{"compound": "Si(100)-(2×1), with one H on each dimer atom", "system": "reaction BCl3 → BCl2* + Cl*, 1.18 nm² cell", "method": "HSE06-D3(BJ)//r2SCAN+rVV10", "remark": "r2SCAN+rVV10 missed its lab check on barriers", "activation barrier (from the adsorbed state) [eV]": 1.83, "transition-state energy (relative to the separated reactants) [eV]": 1.47}